DFT results

FeMnAs (P-62m, #189) (+3% biaxial strain in the (10-10) plane) was studied in PET-OMat-S (machine-learned potential), where its ΔE vs. the undeformed cell equals 14.03 meV atom⁻¹ and its average in-plane stress (σ_xx + σ_yy)/2 (tensile > 0) equals 5.587 GPa.
Within DFT (PBE), ordered In0.5Al1.5O3 (R3, #146) (-0.75% biaxial strain in the (10-10) plane) is found to have a ΔE vs. the undeformed cell of 1.458 meV atom⁻¹ and an average in-plane stress (σ_xx + σ_yy)/2 (tensile > 0) of -2.910 GPa.
Within RPBE, vacancy-ordered double perovskite rubidium hexabromostannate (Fm-3m, #225) (+1% biaxial strain in the (110) plane) is found to have a ΔE vs. the undeformed cell of 0.287 meV atom⁻¹ and an average in-plane stress (σ_xx + σ_yy)/2 (tensile > 0) of 0.111 GPa.
ordered Ba0.5Sr0.5TiO3 (Fm-3m, #225) (-1% uniaxial strain along [001]) was studied in CHGNet 0.3.0 (machine-learned potential), where its ΔE vs. the undeformed cell equals 0.809 meV atom⁻¹ and its uniaxial stress (+ tensile, − compressive) equals -2.066 GPa.
Al2GaIn3N6 (Cm, #8) (-1.2% biaxial strain in the (001) plane) was studied in MACE-MPA-0 (machine-learned potential), where its ΔE vs. the undeformed cell equals 2.917 meV atom⁻¹ and its average in-plane stress (σ_xx + σ_yy)/2 (tensile > 0) equals -2.962 GPa.
Within MACE-MPA-0 (machine-learned potential), a 2D sheet of Pt3TeS2Se3 (-1% biaxial strain in its plane) is found to have a ΔE vs. the undeformed cell of 2.019 meV atom⁻¹ and an average in-plane stress σ_2D (+ tensile, − compressive) of -0.829 N/m.
Mn2NiSe4 (Fd-3m, #227) (+0.75% uniaxial strain along [001]) was studied in SevenNet-0 (machine-learned potential), where its ΔE vs. the undeformed cell equals 0.213 meV atom⁻¹ and its uniaxial stress (+ tensile, − compressive) equals 0.498 GPa.
aluminum (Al) (+1% biaxial strain in the (001) plane) was studied in PBEsol+D3(BJ) (remark: doubtful), where its ΔE vs. the undeformed cell equals 2.254 meV atom⁻¹.
W7Ta (P2/m, #10) (-2.25% uniaxial strain along [001]) was studied in EAM (force field), where its ΔE vs. the undeformed cell equals 9.711 meV atom⁻¹ and its uniaxial stress (+ tensile, − compressive) equals -8.605 GPa.
VNbP2 (Imm2, #44) (-4.5% biaxial strain in the (001) plane) was studied in SevenNet-0 (machine-learned potential), where its ΔE vs. the undeformed cell equals 50.34 meV atom⁻¹ and its average in-plane stress (σ_xx + σ_yy)/2 (tensile > 0) equals -11.60 GPa.
Within PET-MAD-S 1.6 (machine-learned potential), VNbTi2N4 (C2/m, #12) (+3.6% biaxial strain in the (001) plane, other dimensions held) is found to have a ΔE vs. the undeformed cell of 45.27 meV atom⁻¹ and an average in-plane stress (σ_xx + σ_yy)/2 (tensile > 0) of 19.16 GPa.
MoW2S6 (P3m1, #156) (-3% biaxial strain in the (0001) plane) was studied in PET-MAD-S 1.6+D3(BJ) (machine-learned potential), where its ΔE vs. the undeformed cell equals 32.22 meV atom⁻¹ and its average in-plane stress (σ_xx + σ_yy)/2 (tensile > 0) equals -9.719 GPa.